Computed values

HSE06@PBE predicts that the (100) facet of ordered Mg0.5Cd0.5Se (space group Pmn2_1, No. 31) (8.5 Å thick layer) has a theoretical band gap of 2.9 eV.

PBE predicts that the (0001) facet of low quartz (silica) (9.2 Å thick layer) has a theoretical band gap of 3.6 eV. As measured, bulk SiO2 (quartz, P3121) has a band gap of 9.0 eV (approximate).